ReB2 (10−10)/Cd (0001) interface | r²SCAN+rVV10 | interfacial cleavage energy: 2.46 J m-2 | Young contact angle θY: 0 degrees | separation between the metal and substrate slabs: 2.22 angstrom
K2Se (111) on top of BeO (0001)A | r²SCAN+rVV10 with HSE06 band edges | valence-band offset (K2Se minus BeO): 2.53 eV | conduction-band offset (K2Se minus BeO): -4.10 eV
TbPO4 (110) covered by BaSe (100) | r²SCAN+rVV10 | work of separation (WoS): 0.43 J m-2 | shortest distance across the interface: 2.81 angstrom | interface dipole Δ: -0.97 eV
CuBS2 (101) covered by V3Sn (100) | r²SCAN+rVV10 (remark: this method failed a lab check: work of separation) | work of separation (WoS): 2.53 J m-2